DFT results

At the DFT (r2SCAN) level, CeEuAu2 [#11] shows a smallest gold–gold separation d_min of 3.00 Å, a nearest-neighbour bond length d(Eu–Au) of 3.12 Å and a nearest-neighbour bond length d(Ce–Au) of 3.13 Å. According to DFT (r2SCAN), Ag2HgSnF8 [#10] has a number of 4d electrons per silver atom in filled states of 9.9, an occupied Ag 4d band centre relative to the VBM of -0.74 eV, a number of 5d electrons per mercury atom in filled states of 9.8, an occupied Hg 5d band centre relative to the VBM of -5.70 eV, a number of 5s electrons per tin atom in filled states of 0.5 and an occupied Sn 5s band centre relative to the VBM of -8.03 eV. According to DFT (r2SCAN), Cr2CAs [#194] has an average imaginary part of the interband relative permittivity (800–2500 nm) of 28. At the r²SCAN+rVV10 level, ordered YTe0.5Se0.375S0.125 [#166] shows an E_F-referenced center of mass of the occupied Se 4p partial DOS of -5.42 eV, a number of 3p electrons per sulfur atom in filled states of 4.5 and an E_F-referenced center of mass of the occupied S 3p partial DOS of -5.78 eV. According to DFT (r2SCAN), Ti3Cu4Zn [#123] has a bulk modulus K of 138 GPa. At the r²SCAN+rVV10 level, La6SnAs2Se3 [#12] shows a plasma frequency of 3.25 eV, a square root of the mean-square Fermi velocity of 5.98 ×10⁵ m/s, a figure of merit ρ_0λ of 29.2 ×10⁻¹⁶ Ω m², a minimum plasma frequency of 3.13 eV, a maximum plasma frequency of 3.42 eV and an electrical resistivity times electron mean free path (ρ·λ) for transport along the best axis of 27.9 ×10⁻¹⁶ Ω m². According to r²SCAN shifted to the HSE06 gap, La2ZrN2Te2 [#139] has a refractive index in the long-wavelength limit of 3.17, an electronic contribution to the dielectric constant of 10.0, an optical constant n at 589 nm of 3.74, a long-wavelength birefringence of 0.067, a Δn(589 nm) of 0.167 and a photon energy hν at the 1 per micron onset of direct absorption of 1.48 eV. According to hybrid DFT (HSE06), ZnPtF5 [#15] has a calculated energy band gap of 2.90 eV.